With DFT-LDA, we obtain for Ta3Au in No. 123 a density of states within about 0.2 eV of the Fermi energy of 0.860 states/eV per atom and a Fermi velocity averaged over the Fermi surface of 3.947 10⁵ m/s.
Calculations on Hf4S3Se3Te2 in No. 156 with r2SCAN+rVV10 yield a density of states within about 0.4 eV of the Fermi energy of 0.206 states/eV per atom.
Calculations on ordered Al1.5Ga0.5O3 in No. 7 (uniaxial strain ∥ [010]: +2%) with r²SCAN yield a lowest zone-center optical phonon frequency (negative if imaginary) of 165.2 cm⁻¹, an ε∞ (isotropic average) of 3.448 and a long-wavelength refractive index n∞ averaged over polarisation directions of 1.857.
With vdW-DF3-opt2, we obtain for HfTi2N2 in No. 71 (at 7.5 GPa) a density of states within about 0.2 eV of the Fermi energy of 0.398 states/eV per atom.
Calculations on TaIr7 in Fm-3m with HSE yield a VRH Poisson's ratio of 0.226, a longitudinal sound velocity vl (polycrystalline) of 5.677 km s⁻¹, a speed of sound (shear waves, polycrystal) of 3.377 km s⁻¹ and a Debye temperature from elastic constants of 458.3 K.
With rVV10, we obtain for GeBi4Te7 in P-3m1 (remark: without LO-TO splitting) a highest Γ-point phonon frequency of 138 cm⁻¹.
Experiment gives MnAu2 (I4/mmm) a = 3.369, c = 8.756 Å (tetragonal) and a density of 15.33 g/cm³ (body-centred tetragonal, powder, Debye-Scherrer X-ray diffraction). With r²SCAN, we obtain for MnAu2 in No. 139 a lattice constant a of 3.381 Å, a c-axis length of 8.785 Å, a volumetric mass density of 14.84 g/cm3, an average nearest-neighbour interatomic distance of 2.774 Å and a mean Mn–neighbor distance (10 nearest neighbors) of 2.816 Å.
Calculations on ScInS2 in No. 194 with r²SCAN yield a formation energy from the elements of -1.5 eV/atom.